Computed values

| crystal | symmetry | case | functional | result |
|---|---|---|---|---|
| orthorhombic ThBa₃Se₇ | Imm2 | - | HSE06 + SOC | intrinsic thermopower at 900 K with a scattering rate proportional to the density of states -996 μV K⁻¹ |
| orthorhombic NiKPO₄ | Pna2₁ | - | r2SCAN+U and HSE06 | electronic contribution to the dielectric constant 2.58; ionic contribution to the dielectric constant 3.15; n 1.61; linear birefringence 0.053; below-bandgap Fresnel reflectance 0.054; αe 8.08 Å³ per formula unit |
| ThGeO4 | I41/a | - | r²SCAN | single-axis rms displacement u_rms (Th, 298 K) 0.061 angstrom; single-axis rms displacement u_rms (Ge, 298 K) 0.060 angstrom; single-axis rms displacement u_rms (O, 298 K) 0.081 angstrom |
| monoclinic Y₂Te₄O₁₁ | C2/c | 600 K | r²SCAN | median phonon mean free path for heat conduction 12 nm; thermal-conductivity-weighted median phonon group velocity 2.5 km/s; median heat-carrier lifetime 4.8 ps |